First-principles data

a free-standing (001) film of 6 cation layers cut from tetragonal (P42/nmc) ZrO2 (indexed on a 3.6 × 3.6 × 5.2 Å cell, bare) was studied in r²SCAN+rVV10 (remark: not checked against measurements), where its mean cation–anion bond length in cation layer 1 (numbered from the surface, average of the two faces) equals 2.054 Å, its mean cation–anion bond length in cation layer 2 (numbered from the surface, average of the two faces) equals 2.117 Å and its mean cation–anion bond length in cation layer 3 (numbered from the surface, average of the two faces) equals 2.137 Å.
a free-standing (100) film of 8 cation layers cut from tetragonal (P42/nmc) HfO2 (indexed on a 3.6 × 3.6 × 5.2 Å cell, at -1.5% biaxial strain, bare) was studied in r²SCAN+rVV10 (remark: not checked against measurements; the film left that phase as it relaxed, and what it became depends on the search), where its mean cation–anion bond length in cation layer 1 (numbered from the surface, average of the two faces) equals 2.094 Å, its mean cation–anion bond length in cation layer 2 (numbered from the surface, average of the two faces) equals 2.121 Å, its mean cation–anion bond length in cation layer 3 (numbered from the surface, average of the two faces) equals 2.106 Å and its mean cation–anion bond length in cation layer 4 (numbered from the surface, average of the two faces) equals 2.114 Å.
Within r²SCAN+rVV10, an unsupported (110) nanosheet comprising 8 cationic layers of orthorhombic Pca21-Hf0.5Zr0.5O2 (polar axis c, Hf and Zr in alternate planes, with 4 H2O taken up on each face per 37 Å² cell) (remark: not checked against measurements) is found to have a mean cation–anion bond length in cation layer 1 (numbered from the surface, average of the two faces) of 2.135 Å, a mean cation–anion bond length in cation layer 2 (numbered from the surface, average of the two faces) of 2.129 Å, a mean cation–anion bond length in cation layer 3 (numbered from the surface, average of the two faces) of 2.138 Å and a mean cation–anion bond length in cation layer 4 (numbered from the surface, average of the two faces) of 2.137 Å.